Simulation summary

* KCoAu3(CN)6 (space group #5): r²SCAN formation energy from the elements 0.15 eV atom⁻¹
* CaHgSi (space group P63/mmc): r2SCAN+rVV10 formation energy from the elements -0.46 eV atom⁻¹
* K3Li4Fe2S6 (space group #12): r²SCAN formation energy from the elements -1.29 eV atom⁻¹
* CeCoP (space group P63/mmc): r²SCAN formation energy from the elements -1.08 eV atom⁻¹
* TbBi2O4Br (space group P4/mmm): GGA-PBE formation energy from the elements -1.97 eV atom⁻¹
* Be2MnF6 (space group #15): r2SCAN+U formation energy from the elements -3.31 eV atom⁻¹
* cobalt hydroxide fluoride (Co(OH)F) (space group #31): r2SCAN+rVV10 formation energy from the elements -1.56 eV atom⁻¹
* KH4Cl5 (space group #129): r2SCAN+rVV10 formation energy from the elements -0.94 eV atom⁻¹
* Rb2Tl2Se5 (space group #15): r2SCAN+rVV10 formation energy from the elements -0.66 eV atom⁻¹
* Th3MnSb4N2 (space group #129): r²SCAN formation energy from the elements -1.21 eV atom⁻¹
* TaWN2 (space group #59): r²SCAN formation energy from the elements -0.78 eV atom⁻¹
* B3P3N8 (space group #6): r²SCAN formation energy from the elements -0.67 eV atom⁻¹
* hafnium carbodiimide (Hf(CN2)2) (space group #136): GGA-PBE formation energy from the elements -0.48 eV atom⁻¹
* HgXe (space group #221): r2SCAN+rVV10 formation energy from the elements 0.13 eV atom⁻¹
* LuNiSi3 (space group #65): r²SCAN formation energy from the elements -0.67 eV atom⁻¹
* TlTaXeCl6 (space group #216): r2SCAN+rVV10 formation energy from the elements -1.39 eV atom⁻¹
* CaHg2CdF6 (space group #129): GGA-PBEsol formation energy from the elements -2.27 eV atom⁻¹
* KLaTcO4 (space group #63): r²SCAN formation energy from the elements -2.44 eV atom⁻¹
* NbNCl2 (space group #63): r2SCAN+U+rVV10 formation energy from the elements -1.28 eV atom⁻¹
* NaSr2Pd3Zn2 (space group #63): r²SCAN formation energy from the elements -0.47 eV atom⁻¹
* CoWCl5 (space group #12): r2SCAN+U formation energy from the elements -1.05 eV atom⁻¹
* wurtzite-derived Zn2PN3: HSE formation energy from the elements -0.47 eV atom⁻¹
* barium monoferrite (BaFe2O4) (space group #4): r2SCAN+U formation energy from the elements -2.10 eV atom⁻¹
* CdRh2Se4 (space group #227): r²SCAN formation energy from the elements -0.58 eV atom⁻¹
* NiFe2O2F4 (space group #12): GGA-PBE formation energy from the elements -1.61 eV atom⁻¹
* Eu2FeH6 (space group #225): r²SCAN formation energy from the elements -0.58 eV atom⁻¹
* NaLiPtBi (space group #216): r²SCAN formation energy from the elements -0.42 eV atom⁻¹
* BaRhO3 (space group P63/mmc): r²SCAN formation energy from the elements -1.86 eV atom⁻¹
* LiPdF3 (space group #161): BEEF-vdW formation energy from the elements -1.96 eV atom⁻¹
* Ti5VSb2 (space group #115): GGA-PBEsol formation energy from the elements -0.38 eV atom⁻¹
* Rh4Pt2Al7 (space group #2): r²SCAN formation energy from the elements -1.08 eV atom⁻¹
* BeScAlS4 (space group #62): r2SCANh formation energy from the elements -1.59 eV atom⁻¹